Formula & Case & Method & Remark & Result \\
\hline
isolated Ne⁰–Ba⁰ atom pair & head-on impact, CM-frame energies, lowest electronic state obtained & scalar-relativistic MP2 & not checked against measurements & minimum interatomic separation R$_{min}$ in a collision at 1 eV 2.251 angstrom; minimum interatomic separation R$_{min}$ in a collision at 3 eV 1.941 angstrom; minimum interatomic separation R$_{min}$ in a collision at 10 eV 1.610 angstrom; minimum interatomic separation R$_{min}$ in a collision at 30 eV 1.294 angstrom; minimum interatomic separation R$_{min}$ in a collision at 100 eV 0.985 angstrom; minimum interatomic separation R$_{min}$ in a collision at 300 eV 0.752 angstrom \\
isolated Si⁰–Ge⁰ atom pair & head-on impact, CM-frame energies, lowest electronic state obtained & scalar-relativistic CCSD(T) & not checked against measurements & minimum interatomic separation R$_{min}$ in a collision at 1 eV 1.682 angstrom; minimum interatomic separation R$_{min}$ in a collision at 3 eV 1.595 angstrom; minimum interatomic separation R$_{min}$ in a collision at 10 eV 1.421 angstrom; minimum interatomic separation R$_{min}$ in a collision at 30 eV 1.190 angstrom; minimum interatomic separation R$_{min}$ in a collision at 100 eV 0.910 angstrom; minimum interatomic separation R$_{min}$ in a collision at 300 eV 0.694 angstrom \\
isolated O⁰–Re⁰ atom pair & head-on impact, CM-frame energies, lowest electronic state obtained & scalar-relativistic r2SCAN & not checked against measurements & minimum interatomic separation R$_{min}$ in a collision at 300 eV 0.677 angstrom; minimum interatomic separation R$_{min}$ in a collision at 1000 eV 0.4799 angstrom; minimum interatomic separation R$_{min}$ in a collision at 3000 eV 0.3263 angstrom \\
isolated Al⁰–Hf⁰ atom pair & head-on impact, CM-frame energies, lowest electronic state obtained & scalar-relativistic MP2 & not checked against measurements & minimum interatomic separation R$_{min}$ in a collision at 300 eV 0.773 angstrom; minimum interatomic separation R$_{min}$ in a collision at 1000 eV 0.546 angstrom; minimum interatomic separation R$_{min}$ in a collision at 3000 eV 0.3793 angstrom \\
isolated Be⁰–Zn⁰ atom pair & head-on impact, CM-frame energies, lowest electronic state obtained & scalar-relativistic r2SCAN & not checked against measurements & minimum interatomic separation R$_{min}$ in a collision at 1 eV 1.873 angstrom; minimum interatomic separation R$_{min}$ in a collision at 3 eV 1.580 angstrom; minimum interatomic separation R$_{min}$ in a collision at 10 eV 1.246 angstrom; minimum interatomic separation R$_{min}$ in a collision at 30 eV 0.942 angstrom; minimum interatomic separation R$_{min}$ in a collision at 100 eV 0.680 angstrom; minimum interatomic separation R$_{min}$ in a collision at 300 eV 0.4835 angstrom \\
an isolated pair of neutral Sb and Cs atoms & lowest electronic state found, head-on collision, by centre-of-mass energy & scalar-relativistic PBE0 & not checked against measurements & minimum interatomic separation R$_{min}$ in a collision at 1000 eV 0.747 angstrom; minimum interatomic separation R$_{min}$ in a collision at 3000 eV 0.536 angstrom \\
an isolated pair of neutral He and Cd atoms & lowest electronic state found, head-on collision, by centre-of-mass energy & scalar-relativistic r2SCAN & not checked against measurements & minimum interatomic separation R$_{min}$ in a collision at 1000 eV 0.2785 angstrom; minimum interatomic separation R$_{min}$ in a collision at 3000 eV 0.157 angstrom \\
isolated Ir⁰–Pt⁰ atom pair & head-on impact, CM-frame energies, lowest electronic state obtained & scalar-relativistic Hartree-Fock & not checked against measurements & minimum interatomic separation R$_{min}$ in a collision at 1000 eV 0.779 angstrom; minimum interatomic separation R$_{min}$ in a collision at 3000 eV 0.589 angstrom \\
isolated Be⁰–Zr⁰ atom pair & head-on impact, CM-frame energies, lowest electronic state obtained & scalar-relativistic Hartree-Fock & not checked against measurements & minimum interatomic separation R$_{min}$ in a collision at 1000 eV 0.3501 angstrom; minimum interatomic separation R$_{min}$ in a collision at 3000 eV 0.2061 angstrom \\
isolated O⁰–Se⁰ atom pair & head-on impact, CM-frame energies, lowest electronic state obtained & scalar-relativistic CCSD(T) & not checked against measurements & minimum interatomic separation R$_{min}$ in a collision at 1 eV 1.291 angstrom; minimum interatomic separation R$_{min}$ in a collision at 3 eV 1.251 angstrom; minimum interatomic separation R$_{min}$ in a collision at 10 eV 1.158 angstrom; minimum interatomic separation R$_{min}$ in a collision at 30 eV 1.021 angstrom; minimum interatomic separation R$_{min}$ in a collision at 100 eV 0.825 angstrom; minimum interatomic separation R$_{min}$ in a collision at 300 eV 0.613 angstrom \\
an isolated pair of neutral Nb and Ir atoms & lowest electronic state found, head-on collision, by centre-of-mass energy & scalar-relativistic MP2 & not checked against measurements; lacks spin-orbit coupling, which matters here; far from CCSD(T), as second order isn't enough & minimum interatomic separation R$_{min}$ in a collision at 1 eV 1.609 angstrom; minimum interatomic separation R$_{min}$ in a collision at 3 eV 1.578 angstrom; minimum interatomic separation R$_{min}$ in a collision at 10 eV 1.499 angstrom \\
isolated Ti⁰–Lu⁰ atom pair & head-on impact, CM-frame energies, lowest electronic state obtained & scalar-relativistic ωB97M-V & not checked against measurements & minimum interatomic separation R$_{min}$ in a collision at 1000 eV 0.611 angstrom; minimum interatomic separation R$_{min}$ in a collision at 3000 eV 0.4387 angstrom \\
isolated Tc⁰–I⁰ atom pair & head-on impact, CM-frame energies, lowest electronic state obtained & scalar-relativistic CCSD(T) & not checked against measurements & minimum interatomic separation R$_{min}$ in a collision at 1 eV 2.011 angstrom; minimum interatomic separation R$_{min}$ in a collision at 3 eV 1.923 angstrom; minimum interatomic separation R$_{min}$ in a collision at 10 eV 1.750 angstrom; minimum interatomic separation R$_{min}$ in a collision at 30 eV 1.526 angstrom; minimum interatomic separation R$_{min}$ in a collision at 100 eV 1.241 angstrom; minimum interatomic separation R$_{min}$ in a collision at 300 eV 0.974 angstrom \\
isolated Y⁰–Mo⁰ atom pair & head-on impact, CM-frame energies, lowest electronic state obtained & scalar-relativistic MP2 & not checked against measurements; far from CCSD(T), as second order isn't enough & minimum interatomic separation R$_{min}$ in a collision at 1 eV 1.770 angstrom; minimum interatomic separation R$_{min}$ in a collision at 3 eV 1.689 angstrom; minimum interatomic separation R$_{min}$ in a collision at 10 eV 1.551 angstrom \\
isolated Ti⁰–Sr⁰ atom pair & head-on impact, CM-frame energies, lowest electronic state obtained & scalar-relativistic PBE0 & not checked against measurements & minimum interatomic separation R$_{min}$ in a collision at 1000 eV 0.566 angstrom; minimum interatomic separation R$_{min}$ in a collision at 3000 eV 0.389 angstrom \\
an isolated pair of neutral B and S atoms & lowest electronic state found, head-on collision, by centre-of-mass energy & scalar-relativistic CCSD(T) & not checked against measurements & minimum interatomic separation R$_{min}$ in a collision at 1000 eV 0.2833 angstrom; minimum interatomic separation R$_{min}$ in a collision at 3000 eV 0.1562 angstrom \\
an isolated pair of neutral Sn and Tl atoms & lowest electronic state found, head-on collision, by centre-of-mass energy & scalar-relativistic PBE0 & not checked against measurements & minimum interatomic separation R$_{min}$ in a collision at 300 eV 1.033 angstrom; minimum interatomic separation R$_{min}$ in a collision at 1000 eV 0.772 angstrom; minimum interatomic separation R$_{min}$ in a collision at 3000 eV 0.568 angstrom \\
an isolated pair of neutral Ru and La atoms & lowest electronic state found, head-on collision, by centre-of-mass energy & scalar-relativistic PBE0 & not checked against measurements & minimum interatomic separation R$_{min}$ in a collision at 1 eV 1.681 angstrom; minimum interatomic separation R$_{min}$ in a collision at 3 eV 1.644 angstrom; minimum interatomic separation R$_{min}$ in a collision at 10 eV 1.547 angstrom; minimum interatomic separation R$_{min}$ in a collision at 30 eV 1.398 angstrom; minimum interatomic separation R$_{min}$ in a collision at 100 eV 1.183 angstrom; minimum interatomic separation R$_{min}$ in a collision at 300 eV 0.965 angstrom \\
isolated I⁰–Hf⁰ atom pair & head-on impact, CM-frame energies, lowest electronic state obtained & scalar-relativistic PBE0 & not checked against measurements & minimum interatomic separation R$_{min}$ in a collision at 300 eV 0.998 angstrom; minimum interatomic separation R$_{min}$ in a collision at 1000 eV 0.743 angstrom; minimum interatomic separation R$_{min}$ in a collision at 3000 eV 0.548 angstrom \\
isolated Te⁰–Xe⁰ atom pair & head-on impact, CM-frame energies, lowest electronic state obtained & scalar-relativistic LDA & not checked against measurements & minimum interatomic separation R$_{min}$ in a collision at 1000 eV 0.747 angstrom; minimum interatomic separation R$_{min}$ in a collision at 3000 eV 0.536 angstrom \\
isolated C⁰–I⁰ atom pair & head-on impact, CM-frame energies, lowest electronic state obtained & scalar-relativistic r2SCAN & not checked against measurements & minimum interatomic separation R$_{min}$ in a collision at 1000 eV 0.437 angstrom; minimum interatomic separation R$_{min}$ in a collision at 3000 eV 0.2761 angstrom \\
isolated He⁰–Rh⁰ atom pair & head-on impact, CM-frame energies, lowest electronic state obtained & scalar-relativistic Hartree-Fock & not checked against measurements & minimum interatomic separation R$_{min}$ in a collision at 1000 eV 0.2704 angstrom; minimum interatomic separation R$_{min}$ in a collision at 3000 eV 0.152 angstrom \\
isolated Br⁰–Sr⁰ atom pair & head-on impact, CM-frame energies, lowest electronic state obtained & scalar-relativistic PBE0 & not checked against measurements & minimum interatomic separation R$_{min}$ in a collision at 1000 eV 0.624 angstrom; minimum interatomic separation R$_{min}$ in a collision at 3000 eV 0.4418 angstrom \\
isolated Ba⁰–Ir⁰ atom pair & head-on impact, CM-frame energies, lowest electronic state obtained & scalar-relativistic Hartree-Fock & not checked against measurements & minimum interatomic separation R$_{min}$ in a collision at 300 eV 1.028 angstrom; minimum interatomic separation R$_{min}$ in a collision at 1000 eV 0.773 angstrom; minimum interatomic separation R$_{min}$ in a collision at 3000 eV 0.569 angstrom \\